Simulation summary

| crystal | case | method | remark | change in adsorption energy from the clean surface (positive if weaker) [eV] |
|---|---|---|---|---|
| CHOH adsorbate on Mo(110) precovered with acetylacetonate (acac) at an areal density of 2.3 nm⁻² | 1.75 nm² cell, acac: acetylacetonate | RPBE//rev-vdW-DF2 | the same calculation in rev-vdW-DF2 missed its lab check on clean surfaces; an adsorbed state may be short-lived; the layer has a lower arrangement that the search missed; the clean surface's cell may differ in width | 0.28 |